Formula & System & Method & Remark & Result \\
\hline
7.5 HCl nm⁻² on initially bare hexagonal La₂O₃(0001) & 1.20 nm² surface cell & r²SCAN+rVV10 & a rebuilt layer, which a real surface needn't reach; from a provisional projection & initial mean ICOHP of intact La–O backbonds, surface La later bonded to 1 added Cl -3.56 eV; ICOHP_avg,after of retained La–O back bonds for surface La coordinated by 1 added Cl -3.44 eV \\
HBr-dosed m-ZrO₂(1̄11), initially clean, at an uptake of 10.5 HBr nm⁻² & 1.33 nm² surface cell & r²SCAN+rVV10 & a rebuilt layer, which a real surface needn't reach; from a provisional projection & initial mean ICOHP of intact Zr–O backbonds, surface Zr later bonded to 1 added Br -4.08 eV; ICOHP_avg,after of retained Zr–O back bonds for surface Zr coordinated by 1 added Br -4.10 eV \\
amorphous Al₂O₃ with 14.4 HCl nm⁻² adsorbed on the clean surface & 1.11 nm² surface cell & r²SCAN+rVV10 & a rebuilt layer, which a real surface needn't reach; from a provisional projection; one patch of a glass that a learned potential made & initial mean ICOHP of intact Al–O backbonds, surface Al later bonded to 1 added Cl -5.90 eV; ICOHP_avg,after of retained Al–O back bonds for surface Al coordinated by 1 added Cl -5.46 eV \\
hydroxyl-terminated bixbyite Y₂O₃(111) (3.1 bridging OH nm⁻²) with an additional 1.0 HCl nm⁻² adsorbed & 1.94 nm² surface cell & r²SCAN+rVV10 & a rebuilt layer, which a real surface needn't reach; from a provisional projection & initial mean ICOHP of intact Y–O backbonds, surface Y later bonded to 1 added Cl -3.46 eV; ICOHP_avg,after of retained Y–O back bonds for surface Y coordinated by 1 added Cl -3.36 eV \\
fluorinated (110) surface of rutile GeO₂ bearing 5.6 terminal and 5.6 bridging F atoms per nm², following uptake of 7.5 HF molecules per nm² & 1.07 nm² surface cell & r²SCAN+rVV10 & a rebuilt layer, which a real surface needn't reach; from a provisional projection; sensitive to the slab's thickness & initial mean ICOHP of intact Ge–O backbonds, surface Ge later bonded to 1 added F -5.27 eV; ICOHP_avg,after of retained Ge–O back bonds for surface Ge coordinated by 1 added F -6.23 eV \\
initially bare tetragonal SrTiO3(001), SrO-ended, after replacing 9.9 O per nm² by S & 1.21 nm² cell & r²SCAN+rVV10 & from a provisional projection; the slab may be too thin; this coverage is unstable against its neighbours, or a lower structure was missed & initial mean ICOHP of intact Ti–O backbonds, surface Ti later bonded to 1 added S -4.57 eV; ICOHP_avg,after of retained Ti–O back bonds for surface Ti coordinated by 1 added S -4.59 eV \\